NiZnAl4 [I41/amd], (110) surface, 4.1 Å film; GGA-PBEsol; work function: 4.41 eV
Ru5PdGa5Pb [P1], far pair; OFR2; average DOS within approximately ±0.4 eV of the Fermi level: 0.523 states/eV per atom
Ca3SbBr3 [Pm-3m], neutral interstitial Sb (Sb_i), 28-atom host supercell; HSE; calculated largest Eg near the Fermi energy: 1.479 eV; calculated HOMO-LUMO gap: 0.246 eV; net spin magnetisation per cell: 1 μB; maximum site-projected spin moment: 0.283 μB
Hf3FePt12 [P4/mmm], neutral Hf monovacancy (V_Hf) (site 2 of 2), 32-atom host supercell; PBEsol+DMFT; largest paramagnetic-state d-shell local moment at long times: 3.182 μB; maximum short-time (τ = 0) d-shell moment: 3.286 μB
Y2VIr2Rh [C2/m]; r²SCAN; mean Ir–neighbor distance (12 nearest neighbors): 2.898 Å; mean Rh–neighbor distance (12 nearest neighbors): 2.899 Å
Sr2ZrTaO6 [P-1], In replacing Ta (In_Ta), sublattice concentration 1/4; HSE (remark: doubtful: it includes the strain energy of another functional's geometry); energy of substitution: 1.32 eV
Ta2NbMoCo8 [P3m1], neutral Co monovacancy (V_Co) (site 1 of 4), 36-atom supercell, referenced to the pure elements; r²SCAN (remark: doubtful: it includes the strain energy of another functional's geometry); E_form: 1.46 eV
Y5ScSb6 [C2/m], Te replacing Sb (Te_Sb) (site 2 of 2), sublattice concentration 1/18; r²SCAN; energy of substitution: -0.79 eV
Hf4CN3 [P4/mmm], (110)-oriented surface, 4.5 Å thick; r²SCAN+D3(BJ)+SOC (remark: doubtful: it includes the strain energy of another functional's geometry); specific surface energy: 2.11 J/m²
InGa2Al2N5 [Imm2], neutral In-on-Ga antisite (In_Ga), 30-atom supercell, referenced to the pure elements; HSE; E_form: 1.58 eV
TaMoO4 [Cmmm]; r²SCAN; a-axis length: 6.944 Å; b-axis lattice constant: 6.980 Å; length of lattice vector c: 2.822 Å; calculated density: 8.278 g cm⁻³; mean nearest-neighbor separation: 2.000 Å; closest atom–atom distance: 1.994 Å
ordered Zr0.5Ti0.5Pd [P4/mmm]; GGA-PBEsol; B0: 156 GPa
rock-salt indium monotelluride; LDA; average DOS within approximately ±0.4 eV of the Fermi level: 0.450 states/eV per atom
nickel(II) telluride (NiTe) [R3m]; HSE; average DOS within approximately ±0.2 eV of the Fermi level: 0.362 states/eV per atom
Zr2NiCu [P21/m], (001)-oriented surface, 11.9 Å thick; vdW-DF3-opt1; average DOS within approximately ±0.2 eV of the Fermi level: 1.052 states/eV per atom
AuCuNi3Sn2 [Cm]; HSE (remark: doubtful: it includes the strain energy of another functional's geometry); E_f: 0.02 eV atom⁻¹
Ba9Ga4 [I4/m], (110)-oriented surface, 9.4 Å thick; HSE; average DOS within approximately ±0.2 eV of the Fermi level: 1.144 states/eV per atom
Hf5N4 [R-3m], O replacing N (O_N) (site 2 of 2), sublattice concentration 1/16; GGA-PBEsol; energy of substitution: -0.93 eV
In4AlN2As3 [P1], neutral O interstitial (O_i), 30-atom supercell, referenced to the pure elements; SevenNet-0 (machine-learned potential); E_form: -2.24 eV
Co3PtAl4 [P4/mmm], Ge replacing Al (Ge_Al), sublattice concentration 1/16; SevenNet-0 (machine-learned potential) (remark: doubtful: it relaxed to a cell whose proportions differ from the given one's by over 8%); energy of substitution: 1.04 eV
Zn2In3 [P4/mbm], (101)-oriented surface, 12.6 Å thick; PET-OMat-S (machine-learned potential); specific surface energy: 0.32 J/m²
FePdP [P4/nmm], (100) surface, 9.0 Å film; r²SCAN; specific surface energy: 1.24 J/m²
Au2Ag7 [P-62m]; EAM (force field); B0: 106 GPa
C15 NbCr2 [Fd-3m], Pb replacing Nb (Pb_Nb), sublattice concentration 1/8; LDA; average DOS within approximately ±0.4 eV of the Fermi level: 1.039 states/eV per atom
AgAu5Cu10 [Immm]; EAM (force field); B0: 119 GPa
Pt8Sb [I4/mmm], (100)-oriented surface, 8.4 Å thick; SevenNet-0 (machine-learned potential); specific surface energy: 1.34 J/m²
Pt6Ni5Al [C2/m], (100)-oriented surface, 6.5 Å thick; HSE (remark: doubtful: it includes the strain energy of another functional's geometry); specific surface energy: 1.48 J/m²
ordered Ge0.4Si0.6C [Imm2], two-dimensional structure, N = 2 layers; r²SCAN+rVV10; mean nearest-neighbor separation: 1.871 Å; vertical height h between the lowest and highest atoms: 25.13 Å; mean layer spacing: 14.42 Å
terlinguaite (Hg2OCl); HISS; calculated largest Eg near the Fermi energy: 3.290 eV; calculated HOMO-LUMO gap: 3.290 eV
NiV2F12 [P-1]; r²SCAN; maximum site-projected spin moment: 1.753 μB
PbTe3 [P4/nmm]; GGA-PBEsol; B0: 50 GPa
Sc3InAl2N6 [Cm], neutral Al-on-Sc antisite (site 3 of 3), 36-atom cell, from the pure elements; GGA-PBEsol; E_form: 1.87 eV